DFT results

## amorphous HfO2 with 6.7 OH per nm², reaction O-H* + Hf(OiPr)4 → O-Hf(OiPr)3* + iPrOH (Hf(OiPr)4 = tetraisopropoxohafnium) at a full inhibitor layer of aniline (bound by aniline + OH* → C6H6N* + H2O; 4.2 per nm²), less one molecule per cell,, 1.19 nm² cell, gas at 10 Pa
transition-state theory on optB88-vdW//r2SCAN+rVV10 results
remark: not checked against measurements; a surface atom is drawn up, over an unknown barrier; crowded by its periodic images; from a constrained structure, not a true saddle; one patch of a glass that a learned potential made; the true top may be higher; with estimated vibrations
common logarithm of the net per-site reaction rate in s⁻¹ at 150 °C, competition from other reactions ignored: -1.3
common logarithm of the net per-site reaction rate in s⁻¹ at 250 °C, competition from other reactions ignored: -1.6
common logarithm of the net per-site reaction rate in s⁻¹ at 350 °C, competition from other reactions ignored: -2.2